Simulation summary

PBEsol gives cubic AuSnBi (F4̄3m) a density of states within about 0.2 eV of the Fermi level of 0.377 states/eV per atom and a mean Fermi velocity of 7.637 10⁵ m/s.